C17H15BrO2S (P-1) by r2SCAN + SOC → magnitude of the valence-band spin splitting 0.00 meV, α (VB spin splitting) 0.00 eV Å, spin splitting of the conduction band 0.00 meV, conduction-band spin-splitting coefficient α 0.00 eV Å